CaLa4Se5 (calcium lanthanum selenide) (I4/m, No. 87), Te_Se (next to 1 Ca and 5 La), 1 out of 15 / HSE / DOS within ~0.4 eV of EF: 0.395 states/eV per atom
ordered Ta3Te0.5S1.5 (Amm2, No. 38) / rev-vdW-DF2 / ΔHf: -0.6 eV per atom
TiTa2Ru6Al3 (P-3m1), neutral Ta vacancy, 36-atom cell, from the pure elements / HSE (remark: doubtful: it includes the strain energy of another functional's geometry) / E_form: 6.8 eV
Ca5Ag (P4/mmm), (101) surface, 11.0 Å film / GGA-PBEsol / surface energy: 0.7 J m-2